Simulation summary

ordered K0.5Rb2.5AgBr2 (space group C2/m)
functional: DFT (r2SCAN)
Debye temperature from elastic constants: 128.9 K

lanthanum iron germanide (La3Fe2Ge2) (space group Immm)
functional: DFT (PBEsol)
Debye temperature from elastic constants: 239.4 K

CaSbO3 (space group C2/m), constrained to the SrSbO3 lattice
functional: hybrid DFT (HSE06)
Debye temperature from elastic constants: 432.3 K

Au-Cu compound Au2Cu3 (space group Fdd2)
functional: PET-OMAD-S (machine-learned potential)
Debye temperature from elastic constants: 197.8 K

neptunium nitride (NpN) (space group P6_3/mmc)
functional: PET-OMat-S (machine-learned potential)
Debye temperature from elastic constants: 218.7 K

MgSc2Se4 (space group I-4)
functional: optPBE-vdW
Debye temperature from elastic constants: 176.9 K

4H-Si
functional: optB88-vdW
Debye temperature from elastic constants: 646.0 K
experiment: Si (phase not stated): Debye temperature = 645 K (listed as high-temperature value)

V-Pt compound V3Pt5 (space group Cmmm)
functional: SevenNet-0 (machine-learned potential)
Debye temperature from elastic constants: 265.4 K

Ta-Mn compound Ta2Mn (space group I4/mmm)
functional: DFT (r2SCAN)
Debye temperature from elastic constants: 364.8 K

Fe3Rh4Si (space group I4/mmm)
functional: PET-OMat-S (machine-learned potential)
Debye temperature from elastic constants: 389.3 K

Ta-Co compound TaCo (space group Pm-3m)
functional: DFT (r2SCAN)
remark: not the ground state
Debye temperature from elastic constants: 365.6 K

titanium iron rhodium germanide (TiFeRhGe) (space group F-43m), constrained to the MnFeRhGe lattice
functional: DFT (r2SCAN)
Debye temperature from elastic constants: 382.4 K

Zr2N2Te (space group Immm)
functional: PET-OMAD-S (machine-learned potential)
Debye temperature from elastic constants: 355.9 K

tungsten boride (W2B3) (space group Cmcm)
functional: DFT (PBEsol)
Debye temperature from elastic constants: 534.5 K

Pt-Pd-In compound PtPd2In (space group P4/mmm)
functional: DFT (PBEsol)
Debye temperature from elastic constants: 274.6 K

potassium zinc tin selenide (K2ZnSnSe4) (space group I-42m)
functional: DFT (PBEsol)
Debye temperature from elastic constants: 197.6 K